First-principles data

KBiS2 (Cmmm), P2/m order with 67% unlike pairs / revPBE / energy relative to the ordered R-3m structure: 282.7 meV atom⁻¹
MnNiS2 (Fd-3m) / vdW-DF-cx (remark: doubtful: it includes the strain energy of another functional's geometry) / energy relative to the ordered R-3m structure: 4.257 meV atom⁻¹
TaWC2 (Imma) / GGA-PBE / energy relative to the ordered R-3m structure: 7.403 meV atom⁻¹
ordered PbSe0.5Te0.5 (C2/m), P2/m order with 50% unlike pairs / LAK (remark: doubtful: it includes the strain energy of another functional's geometry) / energy relative to the ordered R-3m structure: -0.045 meV atom⁻¹
CaMgS2 (Imma) / GGA-PBEsol / energy relative to the ordered R-3m structure: 22.39 meV atom⁻¹
ordered Hf0.5Zr0.5C (Imma) / LAK (remark: doubtful: it includes the strain energy of another functional's geometry) / energy relative to the ordered R-3m structure: 1.334 meV atom⁻¹
NaBiSe2 (Fd-3m) / GGA-PBE / energy relative to the ordered R-3m structure: 1.753 meV atom⁻¹
AgIn (P2/m) / GGA-PBEsol (remark: doubtful) / energy relative to the ordered R-3m structure: -8.383 meV atom⁻¹
CoNi (Fd-3m) / revTPSS (remark: doubtful: it includes the strain energy of another functional's geometry) / energy relative to the ordered R-3m structure: 0.351 meV atom⁻¹
PdPt (Fd-3m) / DFT-LDA / energy relative to the ordered R-3m structure: 1.042 meV atom⁻¹
PtCu (C2) / MEAM (force field) / energy relative to the ordered R-3m structure: -29.18 meV atom⁻¹
ordered Sn0.5Ge0.5Te (Fd-3m) / PET-OMAD-S (machine-learned potential) / energy relative to the ordered R-3m structure: 0.110 meV atom⁻¹